Computed values

N on O's site with added H near the interface of amorphous HfO2 on amorphous In3GaZn2O8, 6.4 Å into the amorphous In3GaZn2O8 from interface 1 | HISS (remark: one site in one model; includes a wider rearrangement of the stack; its depth differs with its charge; the passivant doesn't stay bonded at the defect; not checked against measurements) | passivation reaction energy (negative if exothermic) exchanging atoms with H2 molecules (Fermi level at mid-gap of amorphous In3GaZn2O8): -1.87 eV
substitutional C on the Si site with added H near the SiO2/4H-SiC{0001} interface, 6.4 Å into the 4H-SiC from interface 2, the C face, (000-1), of 4H-SiC against SiO2 | HSE06 (remark: one site in one model; the passivant doesn't stay bonded at the defect; not checked against measurements) | passivation reaction energy (negative if exothermic) exchanging atoms with H2 molecules (Fermi level at mid-gap of 4H-SiC): 0.69 eV
V_As–H complex near the pseudomorphic In0.5Ga0.5As/InP(001) interface, 0.8 Å into the In0.5Ga0.5As from interface 1 | r2SCAN (remark: one site in one model; not checked against measurements) | passivation reaction energy (negative if exothermic) exchanging atoms with H2 molecules (Fermi level at mid-gap of In0.5Ga0.5As): -0.18 eV
Ga-site W with added H close to the a-HfO2/a-InGa3Zn2O8 interface, 1.5 Å into the amorphous InGa3Zn2O8 from interface 1 | r2SCAN (remark: one site in one model; includes a wider rearrangement of the stack; not checked against measurements) | passivation reaction energy (negative if exothermic) exchanging atoms with H2 molecules (Fermi level at mid-gap of amorphous InGa3Zn2O8): -2.24 eV
O vacancy decorated with 2 H atoms near the (001) interface of monoclinic HfO2 on amorphous SiO2, 0.7 Å into the monoclinic HfO2 from interface 1 | r2SCAN (remark: one site in one model; not checked against measurements) | passivation reaction energy (negative if exothermic) exchanging atoms with H2 molecules (Fermi level at mid-gap of monoclinic HfO2): -0.31 eV
As on Ga's site with added H near the interface of Al2O3 on As-terminated In0.5Ga0.5As(001), 5.5 Å into the In0.5Ga0.5As from interface 1, the upper As-terminated (001) face of In0.5Ga0.5As against Al2O3 | HSE06 (remark: one site in one model; the passivant doesn't stay bonded at the defect; not checked against measurements) | passivation reaction energy (negative if exothermic) exchanging atoms with H2 molecules (Fermi level at mid-gap of In0.5Ga0.5As): 0.24 eV
Ga vacancy with added 3 H near the interface of amorphous Al2O3 on β-Ga2O3(-201), 2.3 Å into the β-Ga2O3 from interface 1 | r2SCAN (remark: one site in one model; not checked against measurements) | passivation reaction energy (negative if exothermic) exchanging atoms with H2 molecules (Fermi level at mid-gap of β-Ga2O3): -7.17 eV
O vacancy with added 2 H near the interface of SiO2 on relaxed Si0.25Ge0.75(001), 0.0 Å into the amorphous SiO2 from interface 1 | HISS (remark: one site in one model; not checked against measurements) | passivation reaction energy (negative if exothermic) exchanging atoms with H2 molecules (Fermi level at mid-gap of Si0.25Ge0.75): -0.13 eV